DFT results

At the DFT (PBEsol) level, diffusion of Co along the (10-13)[1-210] symmetric tilt GB in hcp Ru (remark: the same calculation in r2SCAN missed its lab check) shows a migration barrier of the pair of substitutional Co and a vacancy on Ru sites (along [1-210]) of 1.15 eV, a migration barrier of the pair of substitutional Co and a vacancy on Ru sites (along [30-3-2]) of 2.86 eV, a migration barrier of the Co interstitial or interstitialcy (along [1-210]) of 2.12 eV and a migration barrier of the Co interstitial or interstitialcy (along [30-3-2]) of 3.22 eV.